First-principles data

We ran r2SCAN on an In atom (bonded to 5 O at 2.05 to 2.15 Å) in amorphous InGaZnO4 of low density (4.75 g/cm³) (defect-free, quenched sample 6) (remark: such values missed their lab check, which had only other elements; a learned potential made the glass) and found that its ¹¹⁵In C_Q is 162 MHz and its electric-field-gradient (EFG) asymmetry η is 0.86.